{"formula": "HCl/α-MoO3(010) adsorption system (5.4 molecules nm⁻², initially clean surface)", "case": "in-plane supercell area: 1.29 nm2", "xc": "r2SCAN+rVV10", "remark": "a rebuilt layer, which a real surface needn't reach; the slab may be too thin", "mean Bader charge (added Cl bonded to 1 Mo) [e]": -0.45, "mean Cl-Mo bond length (added Cl bonded to 1 Mo) [Å]": 2.268}
{"formula": "initially bare Ru(10-10), after adsorbing 8.7 Cl per nm²", "case": "0.92 nm² cell", "xc": "r2SCAN+rVV10", "remark": "r2SCAN+rVV10's magnetism here may be an artefact", "mean Bader charge (added Cl bonded to 3 Ru) [e]": -0.46, "mean Cl-Ru bond length (added Cl bonded to 3 Ru) [Å]": 2.479}